Simulation summary

Calculations on the first transition state (TS1) for aqueous Ga-O scission in the Ga$_2$O$_3$ model cluster GaCl$_2$(H$_2$O)-OGa(OH)$_2$(H$_2$O) by HF in the presence of H$_3$O⁺ (3 further explicit waters, etchant at 1 mol/L, its parts already together, a path on which the metal first binds the new group; at this point: Ga-F forms) with ωB97M-V/SMD//B3LYP-D4 yield a Wiberg bond index of the Ga–O bond to the leaving group of 0.49, an intrinsic atomic orbital partial charge on the central gallium atom of 1.06 e, an intrinsic atomic orbital (IAO) charge of the departing oxygen of -0.80 e and a Wiberg bond index of the forming Ga–F bond of 0.13.